Simulation summary

Cs3VO(CO3)(O2)2 (Cm) by r2SCAN meta-GGA → phonon frequency ω of the mode with the highest Raman intensity 488 1/cm, Raman peak area percent (strongest line) 14, Raman efficiency of the strongest peak 49 ×10⁻⁹ per cm per sr, sum of the scattering efficiencies of all Raman lines 340 ×10⁻⁹ per cm per sr, average electronic permittivity εel 2.66
hexagonal Na2O2 (disodium peroxide) (P-62m) by r2SCAN meta-GGA → phonon frequency ω of the mode with the highest Raman intensity 809 1/cm, Raman peak area percent (strongest line) 63, Raman efficiency of the strongest peak 85 ×10⁻⁹ per cm per sr, sum of the scattering efficiencies of all Raman lines 140 ×10⁻⁹ per cm per sr, average electronic permittivity εel 2.36
trigonal La3Ga5SnO14 (P321) by r2SCAN meta-GGA → phonon frequency ω of the mode with the highest Raman intensity 567 1/cm, Raman peak area percent (strongest line) 11, Raman efficiency of the strongest peak 37 ×10⁻⁹ per cm per sr, sum of the scattering efficiencies of all Raman lines 340 ×10⁻⁹ per cm per sr, average electronic permittivity εel 3.80
tetragonal YInWO6 (P4_2nm) by r2SCAN meta-GGA → phonon frequency ω of the mode with the highest Raman intensity 834 1/cm, Raman peak area percent (strongest line) 27, Raman efficiency of the strongest peak 190 ×10⁻⁹ per cm per sr, sum of the scattering efficiencies of all Raman lines 710 ×10⁻⁹ per cm per sr, average electronic permittivity εel 4.68
Cu3P11 (Cm) by r2SCAN meta-GGA → phonon frequency ω of the mode with the highest Raman intensity 412 1/cm, Raman peak area percent (strongest line) 17, Raman efficiency of the strongest peak 5900 ×10⁻⁹ per cm per sr, sum of the scattering efficiencies of all Raman lines 35000 ×10⁻⁹ per cm per sr, average electronic permittivity εel 12.48
rhombohedral Tl3AsSe3 (thallium arsenic selenide) (R3m) by r²SCAN+rVV10 and r²SCAN → phonon frequency ω of the mode with the highest Raman intensity 244 1/cm, Raman peak area percent (strongest line) 29, Raman efficiency of the strongest peak 8000 ×10⁻⁹ per cm per sr, sum of the scattering efficiencies of all Raman lines 27000 ×10⁻⁹ per cm per sr, average electronic permittivity εel 10.55
tetragonal La2Cu2O2TeS (P4mm) by r2SCAN meta-GGA → phonon frequency ω of the mode with the highest Raman intensity 100 1/cm, Raman peak area percent (strongest line) 28, Raman efficiency of the strongest peak 580 ×10⁻⁹ per cm per sr, sum of the scattering efficiencies of all Raman lines 2100 ×10⁻⁹ per cm per sr, average electronic permittivity εel 7.35
La5O2NS4 (C2/m) by r2SCAN meta-GGA → phonon frequency ω of the mode with the highest Raman intensity 250 1/cm, Raman peak area percent (strongest line) 14, Raman efficiency of the strongest peak 210 ×10⁻⁹ per cm per sr, sum of the scattering efficiencies of all Raman lines 1500 ×10⁻⁹ per cm per sr, average electronic permittivity εel 5.92
BaNbVO6 (P3) by r2SCAN meta-GGA → phonon frequency ω of the mode with the highest Raman intensity 752 1/cm, Raman peak area percent (strongest line) 35, Raman efficiency of the strongest peak 850 ×10⁻⁹ per cm per sr, sum of the scattering efficiencies of all Raman lines 2400 ×10⁻⁹ per cm per sr, average electronic permittivity εel 4.26
rhombohedral cesium lead trifluoride by r2SCAN meta-GGA → phonon frequency ω of the mode with the highest Raman intensity 159 1/cm, Raman peak area percent (strongest line) 20, Raman efficiency of the strongest peak 69 ×10⁻⁹ per cm per sr, sum of the scattering efficiencies of all Raman lines 340 ×10⁻⁹ per cm per sr, average electronic permittivity εel 2.78
rhombohedral Ba3Lu4O9 (R32) by r2SCAN meta-GGA → phonon frequency ω of the mode with the highest Raman intensity 158 1/cm, Raman peak area percent (strongest line) 14, Raman efficiency of the strongest peak 38 ×10⁻⁹ per cm per sr, sum of the scattering efficiencies of all Raman lines 260 ×10⁻⁹ per cm per sr, average electronic permittivity εel 4.02
AgZn2GaSe4 (I-42m) by r2SCAN meta-GGA → phonon frequency ω of the mode with the highest Raman intensity 201 1/cm, Raman peak area percent (strongest line) 33, Raman efficiency of the strongest peak 1100 ×10⁻⁹ per cm per sr, sum of the scattering efficiencies of all Raman lines 3100 ×10⁻⁹ per cm per sr, average electronic permittivity εel 7.07
hexagonal NiCu (P6_3/mmc) by r2SCAN meta-GGA → phonon frequency ω of the mode with the highest Raman intensity 91 1/cm
α-zirconium fluoride by r2SCAN meta-GGA → phonon frequency ω of the mode with the highest Raman intensity 501 1/cm, Raman peak area percent (strongest line) 16, Raman efficiency of the strongest peak 13 ×10⁻⁹ per cm per sr, sum of the scattering efficiencies of all Raman lines 80 ×10⁻⁹ per cm per sr, average electronic permittivity εel 2.71
hexagonal BaP (P-62m) by r²SCAN+rVV10 and r²SCAN → phonon frequency ω of the mode with the highest Raman intensity 73 1/cm, Raman peak area percent (strongest line) 32, Raman efficiency of the strongest peak 2600 ×10⁻⁹ per cm per sr, sum of the scattering efficiencies of all Raman lines 8000 ×10⁻⁹ per cm per sr, average electronic permittivity εel 7.14
LaB2O4F (Pbca) by r2SCAN meta-GGA → phonon frequency ω of the mode with the highest Raman intensity 398 1/cm, Raman peak area percent (strongest line) 10, Raman efficiency of the strongest peak 16 ×10⁻⁹ per cm per sr, sum of the scattering efficiencies of all Raman lines 160 ×10⁻⁹ per cm per sr, average electronic permittivity εel 2.95
orthorhombic PbS (lead sulphide) (Pnma) by r²SCAN+rVV10 and r²SCAN → phonon frequency ω of the mode with the highest Raman intensity 130 1/cm, Raman peak area percent (strongest line) 51, Raman efficiency of the strongest peak 37000 ×10⁻⁹ per cm per sr, sum of the scattering efficiencies of all Raman lines 72000 ×10⁻⁹ per cm per sr, average electronic permittivity εel 11.53; vs experiment: PbS (Fm-3m): electronic permittivity = 17.9 (298 K)
tetragonal MgGaAlSe4 (I-4) by r²SCAN+rVV10 and r²SCAN → phonon frequency ω of the mode with the highest Raman intensity 132 1/cm, Raman peak area percent (strongest line) 61, Raman efficiency of the strongest peak 1500 ×10⁻⁹ per cm per sr, sum of the scattering efficiencies of all Raman lines 2400 ×10⁻⁹ per cm per sr, average electronic permittivity εel 5.41
orthorhombic CdZnTeSe (I2_12_12_1) by r²SCAN+rVV10 and r²SCAN → phonon frequency ω of the mode with the highest Raman intensity 58 1/cm, Raman peak area percent (strongest line) 34, Raman efficiency of the strongest peak 390 ×10⁻⁹ per cm per sr, sum of the scattering efficiencies of all Raman lines 1200 ×10⁻⁹ per cm per sr, average electronic permittivity εel 7.19
monoclinic BaSO3 (barium sulphite) (Pm) by r2SCAN meta-GGA → phonon frequency ω of the mode with the highest Raman intensity 961 1/cm, Raman peak area percent (strongest line) 24, Raman efficiency of the strongest peak 47 ×10⁻⁹ per cm per sr, sum of the scattering efficiencies of all Raman lines 200 ×10⁻⁹ per cm per sr, average electronic permittivity εel 2.94
OsTe2 (Pnnm) by r2SCAN meta-GGA → phonon frequency ω of the mode with the highest Raman intensity 155 1/cm, Raman peak area percent (strongest line) 75, Raman efficiency of the strongest peak 21000 ×10⁻⁹ per cm per sr, sum of the scattering efficiencies of all Raman lines 28000 ×10⁻⁹ per cm per sr, average electronic permittivity εel 16.33
CuAuAl2O4 (P-6m2) by r2SCAN meta-GGA → phonon frequency ω of the mode with the highest Raman intensity 738 1/cm, Raman peak area percent (strongest line) 65, Raman efficiency of the strongest peak 490 ×10⁻⁹ per cm per sr, sum of the scattering efficiencies of all Raman lines 750 ×10⁻⁹ per cm per sr, average electronic permittivity εel 6.51
monoclinic SbF5 (antimony(V) fluoride) (C2/c) by r²SCAN+rVV10 and r²SCAN → phonon frequency ω of the mode with the highest Raman intensity 665 1/cm, Raman peak area percent (strongest line) 63, Raman efficiency of the strongest peak 110 ×10⁻⁹ per cm per sr, sum of the scattering efficiencies of all Raman lines 180 ×10⁻⁹ per cm per sr, average electronic permittivity εel 2.18
rhombohedral RbBrO3 (rubidium bromate) (R3m) by r2SCAN meta-GGA → phonon frequency ω of the mode with the highest Raman intensity 801 1/cm, Raman peak area percent (strongest line) 49, Raman efficiency of the strongest peak 340 ×10⁻⁹ per cm per sr, sum of the scattering efficiencies of all Raman lines 710 ×10⁻⁹ per cm per sr, average electronic permittivity εel 2.73
MgNi2Sn (Fm-3m) by r2SCAN meta-GGA → phonon frequency ω of the mode with the highest Raman intensity 129 1/cm
strontium vanadate chlorapatite (Sr5V3O12Cl) by r2SCAN meta-GGA → phonon frequency ω of the mode with the highest Raman intensity 874 1/cm, Raman peak area percent (strongest line) 26, Raman efficiency of the strongest peak 130 ×10⁻⁹ per cm per sr, sum of the scattering efficiencies of all Raman lines 520 ×10⁻⁹ per cm per sr, average electronic permittivity εel 3.33
trigonal Cu3PO4 (cuprous phosphate) (P-3m1) by r2SCAN meta-GGA → phonon frequency ω of the mode with the highest Raman intensity 78 1/cm, Raman peak area percent (strongest line) 36, Raman efficiency of the strongest peak 720 ×10⁻⁹ per cm per sr, sum of the scattering efficiencies of all Raman lines 2000 ×10⁻⁹ per cm per sr, average electronic permittivity εel 4.66
orthorhombic BiInS3 (Ama2) by r²SCAN+rVV10 and r²SCAN → phonon frequency ω of the mode with the highest Raman intensity 298 1/cm, Raman peak area percent (strongest line) 24, Raman efficiency of the strongest peak 4000 ×10⁻⁹ per cm per sr, sum of the scattering efficiencies of all Raman lines 17000 ×10⁻⁹ per cm per sr, average electronic permittivity εel 8.02
tetragonal Ba3Sc2F12 (P4/mbm) by r2SCAN meta-GGA → phonon frequency ω of the mode with the highest Raman intensity 478 1/cm, Raman peak area percent (strongest line) 23, Raman efficiency of the strongest peak 15 ×10⁻⁹ per cm per sr, sum of the scattering efficiencies of all Raman lines 65 ×10⁻⁹ per cm per sr, average electronic permittivity εel 2.47
rhombohedral MgS (magnesium sulphide) (R3m) by r2SCAN meta-GGA → phonon frequency ω of the mode with the highest Raman intensity 327 1/cm, Raman peak area percent (strongest line) 38, Raman efficiency of the strongest peak 12 ×10⁻⁹ per cm per sr, sum of the scattering efficiencies of all Raman lines 31 ×10⁻⁹ per cm per sr, average electronic permittivity εel 3.76; vs experiment: MgS (rock salt, Fm-3m): electronic permittivity = 5.1
MgHfRh2 (Fm-3m) by r2SCAN meta-GGA → phonon frequency ω of the mode with the highest Raman intensity 182 1/cm
monoclinic As2O3 (diarsenic trioxide) (P2_1) by r²SCAN+rVV10 and r²SCAN → phonon frequency ω of the mode with the highest Raman intensity 478 1/cm, Raman peak area percent (strongest line) 19, Raman efficiency of the strongest peak 210 ×10⁻⁹ per cm per sr, sum of the scattering efficiencies of all Raman lines 1100 ×10⁻⁹ per cm per sr, average electronic permittivity εel 3.71